DFT results

Pd4Mg in P213; RPBE (remark: −1.17 eV on another face); hydrogen adsorption energy minus oxygen adsorption energy calculated with the RPBE functional: -1.42 eV